- the reaction Mo(N(CH3)2)4(g) + 4 O2(g) → Mo(s) + 8 CO(g) + 12 H2(g) + 2 N2(g): rev-vdW-DF2 (remark: this method missed its lab check, putting depositions too far uphill) electronic reaction energy ΔE_r -3.22 eV, reaction free energy ΔG(T = 200 °C, p_i = 1 bar for each gas) -16.99 eV, reaction free energy ΔG(T = 300 °C, p_i = 1 bar for each gas) -19.27 eV, reaction free energy ΔG(T = 400 °C, p_i = 1 bar for each gas) -21.58 eV
- reaction 1/2 [RhCl(CO)2]2(g) + 1/3 H2(g) → Rh(s) + 2 CO(g) + 2/3 HCl(g) + 1/3 Cl(g): optB88-vdW//rev-vdW-DF2 (remark: this method missed its lab check, putting depositions too far uphill) electronic reaction energy ΔE_r 2.36 eV, reaction free energy ΔG(T = 200 °C, p_i = 1 bar for each gas) 0.82 eV, reaction free energy ΔG(T = 300 °C, p_i = 1 bar for each gas) 0.53 eV, reaction free energy ΔG(T = 400 °C, p_i = 1 bar for each gas) 0.24 eV
- reaction Ru(acac)2(CO)2(g) + 19/3 O3(g) → Ru(s) + 6 CO2(g) + 6 CO(g) + 7 H2O(g), acac: acetylacetonate: rev-vdW-DF2 (remark: this method missed its lab check, putting depositions too far uphill) electronic reaction energy ΔE_r -40.39 eV, reaction free energy ΔG(T = 200 °C, p_i = 1 bar for each gas) -48.87 eV, reaction free energy ΔG(T = 300 °C, p_i = 1 bar for each gas) -50.58 eV, reaction free energy ΔG(T = 400 °C, p_i = 1 bar for each gas) -52.27 eV
- the reaction Ir(C2H4)2Cp(g) + 5/2 CH3CH2OH(g) → Ir(s) + 5/2 CH3CHO(g) + 9/2 C2H4(g): RPBE//rev-vdW-DF2 (remark: this method missed its lab check, putting depositions too far uphill) electronic reaction energy ΔE_r 1.16 eV, reaction free energy ΔG(T = 200 °C, p_i = 1 bar for each gas) -2.08 eV, reaction free energy ΔG(T = 300 °C, p_i = 1 bar for each gas) -2.66 eV, reaction free energy ΔG(T = 400 °C, p_i = 1 bar for each gas) -3.24 eV